Calculated properties

| Crystal | Case | Method | Remark | Result |
|---|---|---|---|---|
| Ta in place of one Ru atom in the top plane of the Ru(10-10) surface | - | r2SCAN+rVV10 on rescaled rev-vdW-DF2 geometries | the same calculation in rev-vdW-DF2 missed its lab check on pure metals | substitution energy (Ta taken from solid Ta, Ru returned to solid Ru) -1.15 eV; segregation energy (from the like site 4.6 Å deep, negative if this site is favored) -0.36 eV |
| Ru/Si-terminated CsCl-type RuSi(110) with one Ru atom replaced by Sn at a depth of 4.2 Å | - | RPBE on rescaled rev-vdW-DF2 geometries | the same calculation in rev-vdW-DF2 missed its lab check on pure metals | substitution energy (Sn taken from solid α-Sn, Ru returned to solid Ru) 4.86 eV |
| single Pt impurity on a lattice site in the uppermost plane of the stepped (321) surface of Mo | - | r2SCAN+rVV10 on rescaled rev-vdW-DF2 geometries | the same calculation in rev-vdW-DF2 missed its lab check on pure metals | substitution energy (Pt taken from solid Pt, Mo returned to solid Mo) -1.25 eV; segregation energy (from the like site 4.0 Å deep, negative if this site is favored) -1.54 eV |
| substitutional Mg on one Si site 4.1 Å below the Si-terminated NbSi2(10-12) surface | - | RPBE on rescaled rev-vdW-DF2 geometries | the same calculation in rev-vdW-DF2 missed its lab check on pure metals | substitution energy (Mg taken from solid Mg, Si returned to solid Si) 1.62 eV |
| substitutional Ga on one Si site 1.5 Å below the Si-terminated IrSi(011) surface | indexed with b < a < c | RPBE on rescaled rev-vdW-DF2 geometries | the same calculation in rev-vdW-DF2 missed its lab check on pure metals | substitution energy (Ga taken from gaseous GaH3 minus 3/2 H2, Si returned to solid Si) -0.19 eV; segregation energy (from the like site 4.5 Å deep, negative if this site is favored) 0.02 eV |
| substitutional B at a site 5.2 Å below the Rh(110) surface | B does not stay on-site when relaxed | BEEF-vdW on rescaled rev-vdW-DF2 geometries | the same calculation in rev-vdW-DF2 missed its lab check on pure metals | substitution energy (B taken from gaseous BH3 minus 3/2 H2, Rh returned to solid Rh) 0.05 eV |
| Ta_Al defect 5.5 Å beneath the Al-terminated (110) surface of γ-TiAl | indices in the basis of the four-atom cell's lattice vectors | RPBE on rescaled rev-vdW-DF2 geometries | the same calculation in rev-vdW-DF2 missed its lab check on pure metals | substitution energy (Ta taken from solid Ta, Al returned to solid Al) 1.01 eV |
| Sn in place of one Ni atom 0.3 Å below the Ni/Si-terminated NiSi(111) surface | axes b < a < c, Sn relaxes off the site | BEEF-vdW on rescaled rev-vdW-DF2 geometries | the same calculation in rev-vdW-DF2 missed its lab check on pure metals; metastable, as the impurity lies lower away from the site | substitution energy (Sn taken from solid α-Sn, Ni returned to ferromagnetic solid Ni) 0.68 eV |
| substitutional Cu at a site 1.9 Å below the Pd(100) surface | - | BEEF-vdW on rescaled rev-vdW-DF2 geometries | the same calculation in rev-vdW-DF2 missed its lab check on pure metals | substitution energy (Cu taken from solid Cu, Pd returned to solid Pd) -0.30 eV; segregation energy (from the like site 3.9 Å deep, negative if this site is favored) -0.02 eV |
| Al_Si defect in the first atomic layer of Si-terminated t-MoSi2(112) | - | r2SCAN+rVV10 on rescaled rev-vdW-DF2 geometries | the same calculation in rev-vdW-DF2 missed its lab check on pure metals | substitution energy (Al taken from solid Al, Si returned to solid Si) -0.31 eV; segregation energy (from the like site 4.4 Å deep, negative if this site is favored) -0.42 eV |
| single H-for-Ru substitution 4.3 Å under the terminating Al plane of RuAl(100) | H sits at the side of the vacancy, whose formation is included | rev-vdW-DF2 | this method missed its lab check on pure metals | substitution energy (H taken from gaseous ½ H2, Ru returned to solid Ru) 1.40 eV |
| substitutional I at the Ir site 4.4 Å below the Al/Ir-terminated IrAl(110) surface | - | RPBE on rescaled rev-vdW-DF2 geometries | the same calculation in rev-vdW-DF2 missed its lab check on pure metals | substitution energy (I taken from gaseous HI minus ½ H2, Ir returned to solid Ir) 7.30 eV |